Calculated properties

r²SCAN+rVV10 gives NaMgN [P4/nmm] a calculated energy gap of 1.41 eV.
PBE gives TaNCl2 [Imm2] a mass per unit volume of 4.44 g/cm3, an E_compound − E_competing phases of 426 meV atom⁻¹, an atomisation energy per atom of 4.90 eV atom⁻¹ and a total DOS at the Fermi energy of 0.30 per eV per atom.
PBE gives TiVTe [F-43m] a cell volume per atom of 20.4 Å3/atom.
r2SCAN gives CdFe₃S₄ [P-43m] a calculated direct gap E_g^dir of 0.50 eV.
r2SCAN gives K₂B₂S₃O₁₃ [P1] a cell volume per atom of 14.6 Å3/atom.
HSE06 predicts that K₂CS₃ [C2/c] has a calculated energy gap of 2.53 eV.
HSE06 with spin-orbit coupling predicts that fergusonite LuNbO4 [C2/c] has a calculated energy gap of 5.21 eV.
r²SCAN+U predicts that Ni₂TeO₆ [P312] (remark: the magnetic order is undecided) has a highest magnetic moment on any atom of 1.72 μ_B, a saturation magnetisation μ_0M_s of 0.25 T and a FM stabilisation energy against the most favourable competing order of 0.0 meV per magnetic atom.
r2SCAN gives LiNiPd₂ [P2/m] a mass per unit volume of 8.69 g/cm3, an E_compound − E_competing phases of 89 meV atom⁻¹, an atomisation energy per atom of 3.78 eV atom⁻¹ and a total DOS at the Fermi energy of 0.50 per eV per atom.
r²SCAN+U gives ZnCo₂F₆ [P4₂/mnm] a highest magnetic moment on any atom of 2.64 μ_B, a saturation magnetisation μ_0M_s of 0.00 T and a FM stabilisation energy against the most favourable competing order of -6.5 meV per magnetic atom.
r²SCAN+rVV10 predicts that Cs3Ni2O4 [Cmcm] has a cell volume per atom of 19.1 Å3/atom.
r²SCAN+rVV10 predicts that Co(OH)F [Pmn2₁] has a ΔE_f of -1.56 eV atom⁻¹.
r²SCAN+rVV10 gives NaNbCl₆ [P312] a mass per unit volume of 2.54 g/cm3, an E_compound − E_competing phases of 23 meV atom⁻¹ and an atomisation energy per atom of 3.68 eV atom⁻¹.
r²SCAN+rVV10 gives Sr₄Mn₇As₆Se₂ [Cm] (remark: the magnetic order is undecided) a net spin moment of 0.00 μB/atom.
r²SCAN+rVV10 gives FeTeBr₇ [P1] a ΔE_f of -0.52 eV atom⁻¹.
PBEsol gives Hf₃Zr₃N [R-3] a net spin moment of 0.00 μB/atom.
PBE gives triclinic RbNbO₃ a ΔE_f of -2.51 eV atom⁻¹.
r2SCAN gives CoMnSe₂ [Pna2₁] a mass per unit volume of 4.89 g/cm3 and an E_compound − E_competing phases of 14 meV atom⁻¹.
r2SCAN predicts that GdRe₂Si₂ [I4/mmm] has a G of 42.1 GPa and an elastic modulus of 117 GPa.
r2SCAN predicts that CoAl3O6 [R3] has a G of 163.6 GPa and an elastic modulus of 405 GPa.
r2SCAN gives RbSn₂ [P6₃/mmc] a cell volume per atom of 39.0 Å3/atom.
PBE predicts that CsLaO₂ [P6₃/mmc] has a mass per unit volume of 5.86 g/cm3 and an atomisation energy per atom of 5.35 eV atom⁻¹.
r2SCAN gives BaSiO₃ [Pna2₁] a net spin moment of 0.00 μB/atom.
r2SCAN gives Ca5Ir2N6 [I4/mmm] a highest magnetic moment on any atom of 0.26 μ_B, a saturation magnetisation μ_0M_s of 0.01 T, an abs(P(E_F)) of 44 % and a FM stabilisation energy against the most favourable competing order of 44 meV per magnetic atom.
r²SCAN+rVV10 gives ClF [Cm] a mass per unit volume of 2.18 g/cm3, an E_compound − E_competing phases of 217 meV atom⁻¹ and an atomisation energy per atom of 1.44 eV atom⁻¹.
r2SCAN gives Ba₂BiTaO₆ [I4/m] a ΔE_f of -2.77 eV atom⁻¹.
PBE gives CaLaB₈ [Cmmm] a G of 134 GPa and an elastic modulus of 313 GPa.
PBE gives Mg₄Rh₃ [I-43d] (without spin polarization) a cell volume per atom of 16.8 Å3/atom.
r2SCAN predicts that AlTi₃N₅ [Cm] has a ΔE_f of -1.57 eV atom⁻¹.
r2SCAN predicts that D022 VNi3 [I4/mmm] has a calculated energy gap of 0.00 eV.
PBE predicts that NbVCo₂Sb₂ [I-42d] has a calculated energy gap of 0.00 eV.
r2SCAN gives LiRuF₄ [P2₁/c] a cell volume per atom of 11.1 Å3/atom.